First-principles data

| compound | case | functional | remark | binding energy of the Co 2p3/2 photoemission line (zero at the Fermi level, calibrated using one measured line) [eV] |
|---|---|---|---|---|
| bare Co(0001) | surface Co atom (bonded to 9 Co, and to W of the adsorbate; level with the adsorbate-free surface's top heavy atom) beside the adsorbed product of the step WF5* → WF4* + F* (earlier: WF6 dissociates at its bond to F), coverage 1.19 per nm² | RPBE ΔSCF on r2SCAN+rVV10 geometries | its lab check passed, but had no case like this; its calibration, in a metal, may not carry over; the product may have lower forms; about the mean of a spin-split line | 778.72 |